amorphous InGaZnO4 with a low mass density of 4.75 g cm⁻³, Ga atom (bonded to 4 O; 3.82 Å from the defect) at interstitial H (charge +1; as a hydroxyl; nearest metals Zn at 2.3 Å, Zn at 2.4 Å, In at 2.6 Å, Zn at 2.7 Å and Ga at 2.9 Å) by r2SCAN meta-GGA (remark: not checked against measurements; a learned potential made the glass; without the cell's charged background, about 0.2 eV higher per unit of positive charge; with the core hole its sign may differ) -> Ga 1s XPS binding energy shift (initial-state approximation) referenced to the mean of all Ga sites in the defect-free film 0.18 eV, initial-state gallium 1s core-electron binding energy minus that of the same atom without the defect 0.13 eV
Mo3Si in Pm-3n, (210) surface, outer planes as cut: Mo/Mo4Si/Mo/Si at depths of 0.0/0.5/1.1/1.6 Å by optB88-vdW//rev-vdW-DF2 (remark: not checked against measurements) -> electron work function 4.6 eV